α-Sn (Fd-3m)
functional: PET-OMat-S (machine-learned potential)
empirically predicted hardness HV: 2.653 GPa
polycrystalline longitudinal sound velocity: 3.271 km s⁻¹
speed of sound (shear waves, polycrystal): 1.812 km s⁻¹
θD from the mean sound velocity: 180.6 K
lab value: Debye temperature 210 K (gray); Sn (I41/amd): longitudinal speed of sound 3.38 km/s (293 K), transverse speed of sound 1594 m/s (293 K); Sn (body-centred tetragonal, I41/amd): Knoop hardness 7 kgf/mm²

ordered In0.5Ga0.5P0.25As0.75 (F-43m)
functional: GGA-PBEsol
empirically predicted hardness HV: 5.078 GPa
polycrystalline longitudinal sound velocity: 4.545 km s⁻¹
speed of sound (shear waves, polycrystal): 2.534 km s⁻¹
θD from the mean sound velocity: 288.2 K